Computed values

Formula	System	Method	Remark	Result
surface reaction CH3C(O)CHCCHC_ads → CH2C(O)CHCCHC_ads + H_ads on single-crystal Ir(111)	-	r2SCAN+rVV10//rev-vdW-DF2	not checked against measurements	reaction energy at infinite separation of the adsorbed species -0.31 eV
surface reaction IrF6(ads) + Al(ads) → IrF5(ads) + AlF(ads) on Al/Ir-terminated IrAl(110)	-	RPBE//rev-vdW-DF2	this method puts whole depositions too far uphill; the surface itself rearranges	reaction energy at infinite separation of the adsorbed species -4.06 eV
Al(N(CH3)2)* → Al* + N(CH3)2* on the Mo(110) surface	-	rev-vdW-DF2	this method puts whole depositions too far uphill	reaction energy at infinite separation of the adsorbed species -0.15 eV
Ta(NH2)F2* → Ta(NH)F2* + H* on the N-terminated ε-TaN(10-11) surface	-	optB88-vdW//rev-vdW-DF2	this method puts whole depositions too far uphill	reaction energy at infinite separation of the adsorbed species -1.13 eV
elementary step CH3NH* → CH2NH* + H* on Si-terminated MoSi2(10-11) (hexagonal phase)	-	r2SCAN+rVV10//rev-vdW-DF2	not checked against measurements	reaction energy at infinite separation of the adsorbed species 0.13 eV
the reaction Ru(acac)3* + H* → Ru(acac)2* + Hacac* on Ru(10-11)	Hacac: acetylacetone (enol), acac: acetylacetonate	r2SCAN+rVV10//rev-vdW-DF2	this method puts whole depositions too far uphill; close to its periodic image, so may depend on the cell's size	reaction energy at infinite separation of the adsorbed species 0.21 eV
otherwise clean InP(001) with the (2×4) mixed-dimer reconstruction	reaction C2H5* + H* → C2H6(g) (recombinative desorption) at the two atoms of one dimer (In-C2H5 and P-H), 2.77 nm² surface cell	r2SCAN+rVV10	not checked against measurements; the surface rearranged as it relaxed	reaction energy ΔEr to the isolated products -0.12 eV; surface reaction energy excluding product desorption -0.31 eV; energy needed to release the adsorbed product into the gas phase 0.19 eV
reaction Ni(dmap)* + H* → Ni* + Hdmap* on Si-terminated NiSi2(111)	Hdmap: 1-dimethylamino-2-propanol, dmap: 1-dimethylamino-2-propoxide	rev-vdW-DF2	this method puts whole depositions too far uphill	reaction energy at infinite separation of the adsorbed species 1.25 eV
bond scission in adsorbed AlH(N(CH3)2) giving the adsorbates Al(N(CH3)2) and H on CoAl(110) with mixed Al/Co termination	-	r2SCAN+rVV10//rev-vdW-DF2	this method puts whole depositions too far uphill; the slab's lower magnetic state isn't used	reaction energy at infinite separation of the adsorbed species -0.10 eV
surface reaction CH3OH(ads) → CH3(ads) + OH(ads) on CO-covered Rh(111) (6.0 CO per nm²)	surface cell area 1.01 nm²	RPBE//rev-vdW-DF2	not checked against measurements	reaction energy at infinite separation of the adsorbed species 0.46 eV
Ta(CH3)2Cl_ads → Ta(CH3)2_ads + Cl_ads on aluminum-terminated Al3Ta(110)	-	rev-vdW-DF2	this method puts whole depositions too far uphill	reaction energy at infinite separation of the adsorbed species 0.26 eV
reaction AlCpI2* → AlI2* + (Cp)* on Al-terminated Al3Ti(110)	-	RPBE//rev-vdW-DF2	this method puts whole depositions too far uphill	reaction energy at infinite separation of the adsorbed species -0.09 eV